{"formula": "cubic Al2 C1 Mo3", "sg": "#213", "xc": "r2SCAN", "heat of formation [eV/atom]": -0.22}
{"formula": "rhombohedral In7 Te10", "sg": "#155", "case": "Fe_In center (site 1 of 3), 1/14 substitution", "xc": "r2SCAN+rVV10", "net spin magnetic moment per cell [μ_B]": 5, "maximum atom-resolved spin moment [μ_B]": 3.609}
{"formula": "Ag7Cu3", "sg": "P4/mmm", "xc": "HSE06", "near-Fermi-level density of states (DOS, window half-width ≈ 0.2 eV) [states/eV per atom]": 0.234}
{"formula": "rhombohedral ordered Sc2AgIn0.5Al0.5", "sg": "#166", "case": "neutral Ag_Sc center (next to 4 Ag, 3 Al, 1 In and 6 Sc), periodic cell with 32 atoms", "xc": "r2SCAN", "near-Fermi-level density of states (DOS, window half-width ≈ 0.4 eV) [states/eV per atom]": 0.709}